Calculations on the reaction OH* + aniline → NHPh* + H2O (surface group's replacement) on amorphous SiO2 with 4.1 OH per nm² (1.45 nm² cell) with rev-vdW-DF2//r2SCAN+rVV10 (remark: not checked against measurements; a higher saddle may lie on the way; one patch of a glass that a learned potential made) yield an activation barrier (from the adsorbed state) of 1.54 eV, a transition-state energy (relative to the separated reactants) of 0.51 eV, a reverse barrier (from the adsorbed products) of 0.62 eV and an overall barrier (largest rise from any state to a later one, desorption included) of 1.54 eV.

Calculations on the reaction SiMe3* → SiMe2* + Me* (further dissociation; following SiMe3(NMe2) → SiMe3* + NMe2*; the grafted Si is bonded to three W of the surface) on unpassivated W(110) surface (1.13 nm² cell) with rev-vdW-DF2//r2SCAN+rVV10 (remark: not checked against measurements) yield an activation barrier of 0.46 eV and a reverse barrier of 0.41 eV.

With r2SCAN+rVV10, we obtain for the etch step (*Si)2(*SiBr)SiBr → the surface without it + SiBr2(g) (SiBr2 leaving, with its neighbour's Br; once the site has reacted with 1 Br2) on bare Si(100), with buckled dimers (p(2×2)) (1.18 nm² cell) (remark: this method missed its lab check on barriers; a higher saddle may lie on the way; for the first to leave a perfect terrace; it's only for a move to another site; the saddle covers only part of the step; the saddle may be that of another motion) an activation barrier of 3.14 eV, a reverse barrier (from the adsorbed products) of 0.45 eV and an overall barrier (largest rise from any state to a later one, desorption included) of 5.48 eV.

Calculations on the reaction C2H3O2* + H2 → AcOH + H* at a full inhibitor layer of acetic acid (bound by AcOH + OH* → C2H3O2* + H2O; 4.1 per nm²) on amorphous TiO2 with 4.1 OH per 100 Å² of surface (1.46 nm² cell) with ωB97M-V//r2SCAN+rVV10 (remark: r2SCAN+rVV10 missed its lab check on layers' densities and losses; a higher saddle may lie on the way; one patch of a glass that a learned potential made) yield an activation barrier (from the adsorbed state) of 1.95 eV and a transition-state energy (relative to the separated reactants) of 1.86 eV.

Calculations on the reaction O-H* + O-Hf(NEtMe)3* → (O)2Hf(NEtMe)2* + HNEtMe (later ligand exchange; following O-H* + Hf(NEtMe)4 → O-Hf(NEtMe)3* + HNEtMe; the grafted Hf is bonded to two O of the surface) on monoclinic HfO2(-111) with hydroxyl coverages of 2.3 OH/nm² (terminal) and 2.3 OH/nm² (bridging) (1.31 nm² cell) with r2SCAN+rVV10 (remark: this method missed its lab check on barriers; a higher saddle may lie on the way) yield an activation barrier of 1.16 eV, a reverse barrier (from the adsorbed products) of 0.46 eV and an overall barrier (largest rise from any state to a later one, desorption included) of 1.58 eV.

With HSE06-D3(BJ)//r2SCAN+rVV10, we obtain for the etch step ClF3(g) → ClF2 (on 1 O) + F (on 1 Mo) (ClF3 breaking its Cl-F bond) on bare (010) face of alpha-phase MoO3 (1.29 nm² cell) (remark: not checked against measurements; the slab may be too thin) an activation barrier (from the adsorbed state) of 0.71 eV, a transition-state energy (relative to the separated reactants) of 0.48 eV, a reverse barrier of 0.27 eV and an overall barrier (largest rise from any state to a later one) of 0.71 eV.

Calculations on the reaction N (adatom) + Ge (top layer) → N (top layer) + Ge (adatom) (an adatom's exchange into the top layer) on clean Si(001)-(2×1) with a top layer of Ge (2.36 nm² cell) with r2SCAN+rVV10 (remark: not checked against measurements) yield an activation barrier of 0.33 eV, a reverse barrier of 1.25 eV and an overall barrier (largest rise from any state to a later one) of 0.33 eV.

With r2SCAN+rVV10, we obtain for the reaction acetone → C3H6O* (in which its C bonds to the surface's N) on bare TiN(100) (1.16 nm² cell) (remark: this method missed its lab check on barriers) an activation barrier (from the adsorbed state) of 0.76 eV and a transition-state energy (relative to the separated reactants) of -0.56 eV.

Calculations on the etch step (*N)2(*NH)SiBr + H2O(g) → (*N)2SiBr(OH)···*NH2 (H2O adding across the Si-N back bond (to *NH)) on β-Si3N4(0001) with surface group densities of 6.0 nm⁻² for NH2 and 6.0 nm⁻² for NH (1.50 nm² cell) with RPBE//r2SCAN+rVV10 (remark: r2SCAN+rVV10 missed its lab check on barriers; a lower path may exist) yield an activation barrier (from the adsorbed state) of 2.28 eV and a transition-state energy (relative to the separated reactants) of 2.23 eV.

With r2SCAN+rVV10, we obtain for the reaction C6H6 → C6H5* + H* (by C-H scission) on bare Cu(111) slab (0.88 nm² cell) (remark: this method missed its lab check on barriers) an activation barrier (from the adsorbed state) of 1.57 eV and a transition-state energy (relative to the separated reactants) of 0.78 eV.

Calculations on the reaction [C4H9O3P]H* + MoCl5 → [C4H9O3P]MoCl4* + HCl at a full inhibitor layer of butylphosphonic acid (bound by BuPO3H2 + OH* → PC4H10O3* + H2O; 5.6 per nm²), less one molecule per cell, on Cu2O(100) with 5.6 bridging OH per nm² (a model of copper's native oxide) (1.43 nm² cell) with optB88-vdW//r2SCAN+rVV10 (remark: not checked against measurements; from a constrained structure, not a true saddle; its electronic state is in doubt; the adsorbed precursor is ionized, so this holds only at about one per cell; the reference layer relaxed to a lower form; the true top may be higher) yield an activation barrier (from the adsorbed state) of 2.16 eV.

With rev-vdW-DF2 on r2SCAN+rVV10 geometries, we obtain for the reaction Si-OH + H2O → Si-OH + H2O of one molecule with one Si-OH bond in amorphous SiO2 with one OH group to six Si (modelled as Si36O75H6) (at one 1.6 Å bond picked as typical, with the attacked Si bonded to 4 O, and the leaving O to 1 H and 1 Si at an angle of 126° to the bond) (remark: barely checked against measurements; the glass is a bond-switching model; other bonds change too; probably about 0.2 eV too low, to judge by coupled cluster on molecules; includes the molecule's move from another atom, where it may react more easily) an activation barrier (from the molecule's lowest state beside the bond) of 0.90 eV.

Calculations on the reaction C5H7O2* + H2 → Hacac + H* at a full inhibitor layer of acetylacetone (enol) (bound by Hacac + OH* → C5H7O2* + H2O; 3.0 per nm²) on hydroxylated m-ZrO2(-111), bridging OH coverage 4.5 nm⁻² (1.33 nm² cell) with HSE06-D3(BJ)//r2SCAN+rVV10 (remark: r2SCAN+rVV10 missed its lab check on layers' densities and losses) yield an activation barrier (from the adsorbed state) of 2.20 eV, a transition-state energy (relative to the separated reactants) of 2.16 eV, a reaction energy (from the separated reactants to the adsorbed products) of 1.95 eV, a reaction energy (from the separated reactants to the separated products) of 2.65 eV and a desorption energy of the gaseous product of 0.71 eV.

Calculations on the reaction Cl* + B2H6 → H* + B2H5Cl on Si0.5Ge0.5(100)-(2×1):Cl (1 Cl per dimer atom) (1.22 nm² cell) with optB88-vdW//r2SCAN+rVV10 (remark: r2SCAN+rVV10 missed its lab check on barriers; a lower path may exist; one random arrangement of the alloy) yield an activation barrier (from the adsorbed state) of 1.70 eV and a transition-state energy (relative to the separated reactants) of 1.45 eV.

With rev-vdW-DF2//r2SCAN+rVV10, we obtain for the etch step *MoF4 + *F → MoF5(g) (the Mo is an adatom, and takes F from the terrace) on Mo(110) with a terrace F density of 8.0 per nm² (1.12 nm² cell) (remark: not checked against measurements; a higher saddle may lie on the way; its electronic state is in doubt) an activation barrier of 0.57 eV.

Calculations on the reaction SiF4(g) → SiF3* + F* (dissociative adsorption; SiF3 goes to the C atom and F to the Si atom) at two bonded surface atoms (bare Si and bare C) on otherwise H-saturated 4H-SiC(11-20) (1.07 nm² cell) with ωB97M-V//r2SCAN+rVV10 (remark: r2SCAN+rVV10 missed its lab check on barriers) yield an activation barrier (from the adsorbed state) of 0.10 eV, a transition-state energy (relative to the separated reactants) of -0.31 eV, a reverse barrier of 2.61 eV and an overall barrier (largest rise from any state to a later one) of 0.10 eV.

With RPBE//r2SCAN+rVV10, we obtain for the etch step *RhF3 + *F → RhF4(g) (the Rh is an adatom, and takes F from the terrace) on Rh(111) with 9.1 F per nm² on its terrace (0.99 nm² cell) (remark: not checked against measurements; its electronic state is in doubt; r2SCAN+rVV10's magnetism here may be an artefact) an activation barrier of 0.14 eV and a reverse barrier (from the adsorbed products) of 0.63 eV.

Calculations on the reaction Si(nPr)Cl3 → Si(nPr)Cl2* + Cl* (Si(nPr)Cl3 = trichloro(propyl)silane) on amorphous Al2O3 with 7.2 OH per 100 Å² of surface (1.11 nm² cell) with ωB97M-V//r2SCAN+rVV10 (remark: r2SCAN+rVV10 missed its lab check on barriers; includes a surface proton's move; one patch of a glass that a learned potential made; the slab has a lower form) yield an activation barrier (from the adsorbed state) of 1.03 eV.

Calculations on the reaction O-H* + MoCl5 → O-MoCl4* + HCl on amorphous WO3 with 4.1 OH per nm² (a model of tungsten's native oxide) (1.46 nm² cell) with HSE06-D3(BJ)//r2SCAN+rVV10 (remark: r2SCAN+rVV10 missed its lab check on barriers; a lower path may exist; one patch of a glass that a learned potential made) yield an activation barrier (from the adsorbed state) of 1.22 eV and a transition-state energy (relative to the separated reactants) of -0.25 eV.

Calculations on the reaction triazole → C2H2N3* + H* (by N-H scission; triazole = 1,2,4-triazole) on bare Ru(0001) slab (1.01 nm² cell) with rev-vdW-DF2//r2SCAN+rVV10 (remark: r2SCAN+rVV10 missed its lab check on barriers) yield an activation barrier (from the adsorbed state) of 0.50 eV and a transition-state energy (relative to the separated reactants) of -0.79 eV.

Calculations on the reaction SiH2Cl2(g) → SiH2Cl* + Cl* (dissociative adsorption) at the two atoms of one dimer (bare Si and bare Si) on otherwise H-covered Si(001)-2×1, with one P atom in the nearest like top site that isn't bonded to the site (no H on P, 2.36 nm² cell) with RPBE//r2SCAN+rVV10 (remark: r2SCAN+rVV10 missed its lab check on barriers) yield an activation barrier (from the adsorbed state) of 0.08 eV, a transition-state energy (relative to the separated reactants) of 0.18 eV, a reverse barrier of 1.86 eV and an overall barrier (largest rise from any state to a later one) of 0.18 eV.

Calculations on the reaction Si-N + H2O → Si-OH + H-N of one molecule with one Si-N bond in amorphous Si28B24N54C8H10 cell representing SiBCN with 8 at.% H (mean over 3 typical bonds) with r2SCAN on r2SCAN+rVV10 geometries (remark: barely checked against measurements; the glass is a bond-switching model; this glass's gap and easiest reactions may be those of defects; probably about 0.2 eV too low, to judge by coupled cluster on molecules; many such bonds gave no path; at some sites the attacked bond doesn't fully break; at some sites it includes the molecule's move from another atom, where it may react more easily) yield an activation barrier (from the molecule's lowest state beside the bond) of 1.58 eV.

Calculations on the reaction Ge-H* + Ge2H6 → Ge-GeH2(GeH3)* + H2 on Ge(100)-2×1:H, with a single H on every dimer atom (1.28 nm² cell) with optB88-vdW//r2SCAN+rVV10 (remark: r2SCAN+rVV10 missed its lab check on barriers; a lower path may exist) yield an activation barrier (from the adsorbed state) of 1.48 eV and a transition-state energy (relative to the separated reactants) of 1.02 eV.